When potassium hexafluoroosmate(V) (space group R3̄, No. 148) is calculated with r2SCAN+rVV10, the largest local moment is 1.41 μ_B, the saturation magnetic polarisation Js is 0.00 T and the energy of the lowest non-ferromagnetic order relative to the ferromagnetic state is -1 meV per magnetic atom. We ran r2SCAN on Ba₅Fe₁₂N₂₄Sr₁₂Zn (space group P1, No. 1) and found that its largest local moment is 1.83 μ_B and its saturation magnetic polarisation Js is 0.00 T. We ran r2SCAN on trivanadium tetrasulfide (space group C2/m, No. 12) and found that its largest local moment is 1.84 μ_B, its saturation magnetic polarisation Js is 0.00 T, its abs((N_↑ − N_↓)/(N_↑ + N_↓)) at EF is 0.00 % and its energy of the lowest non-ferromagnetic order relative to the ferromagnetic state is -106.9 meV per magnetic atom. We ran r2SCAN on V9Mn8Fe2 (space group I4/mmm) and found that its largest local moment is 2.68 μ_B, its saturation magnetic polarisation Js is 0.23 T and its abs((N_↑ − N_↓)/(N_↑ + N_↓)) at EF is 2 %. When Fe₂O₆Sr₃ (space group Cc, No. 9) is calculated with r2SCAN+U, the largest local moment is 3.84 μ_B, the saturation magnetic polarisation Js is 0.00 T and the energy of the lowest non-ferromagnetic order relative to the ferromagnetic state is -182 meV per magnetic atom. When Hg₈Mg₇ReS₈Se₈ (space group R3m, No. 160) is calculated with r2SCAN+rVV10, the largest local moment is 2.70 μ_B, the saturation magnetic polarisation Js is 0.00 T and the energy of the lowest non-ferromagnetic order relative to the ferromagnetic state is -16 meV per magnetic atom. When MoN₂Ni (space group P6₃/mmc, No. 194) is calculated with r2SCAN, the largest local moment is 1.38 μ_B, the saturation magnetic polarisation Js is 0.00 T, the abs((N_↑ − N_↓)/(N_↑ + N_↓)) at EF is 0.00 % and the energy of the lowest non-ferromagnetic order relative to the ferromagnetic state is -112 meV per magnetic atom. We ran r2SCAN on MgNiIr (space group Imma) (remark: the magnetic order is undecided) and found that its largest local moment is 0.05 μ_B, its saturation magnetic polarisation Js is 0.02 T, its abs((N_↑ − N_↓)/(N_↑ + N_↓)) at EF is 0.00 % and its energy of the lowest non-ferromagnetic order relative to the ferromagnetic state is 0.0 meV per magnetic atom. We ran r2SCAN+U on Ca₁₀CoCr₉O₄₀ (space group C2, No. 5) (remark: the magnetic order is undecided) and found that its largest local moment is 2.61 μ_B, its saturation magnetic polarisation Js is 0.07 T and its energy of the lowest non-ferromagnetic order relative to the ferromagnetic state is -0.1 meV per magnetic atom. When nickel(II) metavanadate (space group Pmma, No. 51) is calculated with r2SCAN+U (remark: the magnetic order is undecided), the largest local moment is 1.68 μ_B, the saturation magnetic polarisation Js is 0.20 T and the energy of the lowest non-ferromagnetic order relative to the ferromagnetic state is 0.0 meV per magnetic atom. We ran r2SCAN on Ba₄Cu₅O₁₄Sm₂Ta (space group P4/mbm, No. 127) (remark: 4f moments left out) and found that its largest local moment is 0.50 μ_B, its saturation magnetic polarisation Js is 0.00 T, its abs((N_↑ − N_↓)/(N_↑ + N_↓)) at EF is 0.00 % and its energy of the lowest non-ferromagnetic order relative to the ferromagnetic state is -64 meV per magnetic atom. When Co₄Ge (space group I4/m, No. 87) is calculated with r2SCAN, the largest local moment is 2.12 μ_B, the saturation magnetic polarisation Js is 1.38 T, the abs((N_↑ − N_↓)/(N_↑ + N_↓)) at EF is 44 % and the energy of the lowest non-ferromagnetic order relative to the ferromagnetic state is 60 meV per magnetic atom.